According to DFT-r2SCAN, Mo substituting for W in WRh6Sn [P4/mmm] (1 in 4) has a lattice constant a of 3.872 Å, a lattice constant c of 7.780 Å, a mean distance from the doped site to its 12 nearest neighbours of 2.695 Å and a change in volume per atom of -0.049 %.
At the r²SCAN+rVV10 level, a two-dimensional structure of CaGe2P2 [No. 166] (2-layer stack) shows a density of states within about 0.2 eV of the Fermi level of 0.075 states/eV per atom.
According to DFT-r2SCAN, Na substituting for Li in Li2CuAs [P-3m1] (1 in 36) has a substitution energy of 0.71 eV.
At the r²SCAN+D4 level, the (0 1 0) surface of Ga4N2PAs [No. 8] (slab thickness = 7.1 Å) shows an ionization potential of 5.33 eV.
At the DFT-r2SCAN level, the (0 0 1) surface of WPt8 [No. 139] (slab thickness = 3.9 Å) shows a mean distance to the nearest neighbour of 2.571 Å, a distance between the film's outermost nuclei of 2.503 Å and a shortest distance between two atoms of 2.565 Å.
According to DFT-HSE06, Sr2UCoO6 [Fm-3m] has a largest spin moment on one atom of 2.631 μB.
According to PET-OMat-S (machine-learned potential), a neutral vacancy on the phosphorus sublattice in NiSiP2 [No. 115] (pure-element reservoirs, 32-atom supercell) has a defect formation energy of 2.47 eV.
At the DFT-HSE06 level, a platinum dopant on a silver site (5-fold site) in Ag2HPO4 [No. 151] (1-in-6 replacement) shows a substitution energy of 1.62 eV.